Formula; System; Method; Remark; Result
reaction MoCp(CO)2(NO)* → MoCp(CO)(NO)* + CO* on Mo(110) precovered with 4.6 H per nm²; cell cross-section 1.75 nm^2; RPBE//rev-vdW-DF2; -; "transition-state energy relative to the adsorbed reactant 0.51 eV; TS energy vs. gas-phase reactant -2.91 eV; change in transition-state energy from the clean surface, with both energies relative to the gas 0.00 eV"
non-crystalline Si3N4 with 4.3 surface NH2 and 4.3 surface NH per square nanometer; "reaction N-H* + HfCl4 → N-HfCl3* + HCl at a full inhibitor layer of methanesulfonic acid (bound by MeSO3H + NH2* → CH3SO3* + NH3; 3.4 per nm²), less one molecule per cell,, simulation cell cross-section 1.16 nm²"; rev-vdW-DF2//r2SCAN+rVV10; "not checked against measurements; an unconfirmed saddle; its edge-sharing tetrahedra may be unusually reactive; one patch of a glass that a learned potential made; the slab has a lower form"; "apparent barrier (transition state vs. separated reactants) 0.25 eV; transition-state energy relative to the adsorbed state 1.26 eV; shift of the transition-state energy by the inhibitor, inhibited less uninhibited surface, each at its best site 1.32 eV"